Calculated properties

gas-phase CH3OH activation by IrH(CO)3 through oxidative addition to yield IrH2(CH3O)(CO)3 by transition-state theory with Eckart tunneling on r2SCAN-D4//ωB97X-D3(BJ) (remark: the same calculation in ωB97M-V missed its lab check on rates; may be far slower at low pressure) → base-10 logarithm of the limiting high-pressure rate constant k∞ in cm³ molecule⁻¹ s⁻¹ at 100 °C -29.2, base-10 logarithm of the limiting high-pressure rate constant k∞ in cm³ molecule⁻¹ s⁻¹ at 200 °C -26.2, base-10 logarithm of the limiting high-pressure rate constant k∞ in cm³ molecule⁻¹ s⁻¹ at 300 °C -24.2, base-10 logarithm of the limiting high-pressure rate constant k∞ in cm³ molecule⁻¹ s⁻¹ at 400 °C -22.7
non-crystalline Ga-Zn oxide of metal composition Ga:Zn = 5:1, O atom (bonded to 2 Ga and 1 Zn; 3.68 Å from the defect) at interstitial H (charge -1; as a hydroxyl; nearest metals Ga at 2.3 Å, Ga at 2.4 Å, Ga at 2.6 Å, Zn at 2.7 Å and Ga at 3.1 Å) by r2SCAN meta-GGA (remark: not checked against measurements; a learned potential made the glass; metals trap two of the electrons; without the cell's charged background, about 0.2 eV higher per unit of positive charge; with the core hole its sign may differ) → initial-state ΔBE(O 1s) vs. the O mean in the defect-free film 0.22 eV, initial-state contribution to the O 1s binding energy shift, referenced to the same atom with no defect present 0.08 eV
SiO2(101) surface in the α-cristobalite phase with a silanol number of 4.9 OH/nm² (single silanols), etch step H(g) → H (on the site's own Si), with the surface's Si-C parted (the first reaction of H• near the Si-O back bond of (*CH2)2(*O)SiF; CH2 in place of two of the site's O neighbours), computational cell spanning 1.63 nm² in the surface plane by r2SCAN+rVV10 → Si-H distance at the transition state (a bond that the reaction forms) 1.66 Å
gaseous As(OEt)3, name: triethoxyarsine by G0W0@ωB97X-D3(BJ)//ωB97X-D3(BJ) → ionization energy of occupied level 7, counted from the highest, degenerate levels grouped 12.6 eV, ionization energy of occupied level 8, counted from the highest, degenerate levels grouped 13.2 eV, ionization energy of occupied level 9, counted from the highest, degenerate levels grouped 13.6 eV, ionization energy of occupied level 10, counted from the highest, degenerate levels grouped 14.0 eV, ionization energy of occupied level 11, counted from the highest, degenerate levels grouped 14.4 eV, ionization energy of occupied level 12, counted from the highest, degenerate levels grouped 15.9 eV
vacancy on a W site near the interface of amorphous HfO2 on monolayer WSe2, 3.2 Å into monolayer WSe2 from interface 2, site bonded to 6 Se by r2SCAN+rVV10 (remark: one site in one model; one charge is only metastable; the same calculation in HSE06 missed its lab check) → ε(+1/0) − E_VBM (monolayer WSe2) -0.23 eV
Co(CO)3(NO)* → Co(CO)2(NO)* + CO* on CoSi2(111) with Si termination and a CO precoverage of 3.6 per nm², 1.12 nm² of surface per periodic cell by rev-vdW-DF2 → stretched Co-C bond length in the TS geometry (bond breaking) 2.50 angstrom, magnitude of the imaginary frequency at the transition state in the rigid-slab approximation 147 cm⁻¹, net Bader charge of the adsorbate at the transition state -1.29 e, ΔZPE‡ (forward) -0.04 eV
short-circuited metal-insulator-metal stack of Ir(110), tetragonal P42/nmc ZrO2(100) and Ir(110), 8 cation planes thick, clamped to the polar phase's lattice, pseudocubic indices, fourfold axis in the plane along the polar phase's long axis, fcc Ir strained to fit the film, abrupt single-domain model, planes counted from an interface, mean of both sides by r2SCAN+rVV10 (remark: not checked against measurements) → DOS at the Fermi level in cation layer 1 0.0665 per eV per cation, DOS at the Fermi level in cation layer 2 0.00315 per eV per cation, DOS at the Fermi level in cation layer 3 0.000255 per eV per cation, DOS at the Fermi level in cation layer 4 2.1e-05 per eV per cation
reaction Mo(CO)5* → Mo(CO)4* + CO* on Mo/Si-terminated tetragonal MoSi2(110) by harmonic transition-state theory on optB88-vdW//rev-vdW-DF2 (remark: the same calculation in rev-vdW-DF2 missed its lab check on barriers; a ligand is bound by another atom than usual; the barrier may be far too high, as the path may not begin at the reactant's lowest pose; no saddle, as the path falls straight to the products) → log10 kb (s⁻¹ per site, unit coverages) at 300 °C 1.4
amorphous In-Zn oxide (In:Zn = 1:3), O atom (bonded to 4 Zn; 3.09 Å from the defect) at an O vacancy with one H 3.7 Å away (charge -1; as H on metal; the missing O was bonded to 4 Zn; the metals nearest to the vacant site are Zn at 1.3 Å, Zn at 1.7 Å, Zn at 1.7 Å, Zn at 2.8 Å and In at 3.3 Å) by LAK on r2SCAN geometries (remark: such values missed their lab check; a learned potential made the glass; it may ionize in a larger cell; metals trap two of the electrons, and in HSE06 such forms are almost never as stable as charge +1; includes a lasting rearrangement of the glass) → ¹⁷O NMR quadrupolar coupling parameter C_Q 1.91 MHz
fivefold site on the (01-12) surface of CrF3, reaction CrCl* + 2 F* → Cr vacancy + CrF2Cl(g) at a top Cr atom (originally bonded to 5 F), simulation cell with a 1.27 nm² cross-section parallel to the surface by rev-vdW-DF2//r2SCAN+rVV10 (remark: not checked against measurements; a state may be metastable; includes a rearrangement of the surface; its electronic state is in doubt) → energy cost of releasing the etch product from the surface into the gas phase 4.81 eV
Ga_Hf defect near the interface between amorphous HfO2 and the amorphous InGaZnO4 beneath it, layer: amorphous HfO2, distance from interface 2: 5.9 Å, bonded atoms: 7 O by r2SCAN meta-GGA (remark: one site in one model; shallow levels aren't counted) → equilibrium trap charge state with EF at Ev of a-InGaZnO4 1 e, stable charge state at the CBM of amorphous InGaZnO4 -1 e
Nb_3 cluster on TiN(111) with O at 100% of the next-layer N sites by r2SCAN+rVV10 (remark: an idealized termination; this method missed its lab check; reactions weren't searched for, so a lower one may exist) → energy difference E(surface bonds broken) − E(lowest intact form) -1.54 eV